When GaAs(100)/FeP2(101) is calculated with r²SCAN+rVV10 with HSE06 band edges, the valence band offset (GaAs relative to FeP2) is 0.406 eV and the conduction band offset (GaAs relative to FeP2) is 0.0980 eV.

We ran r²SCAN+rVV10 on a film of Nb5N6(0001) on PbTe(111), lattice match 2 (remark: this method failed a lab check: work of separation) and found that its ideal work of separation is 1.53 J/m^2.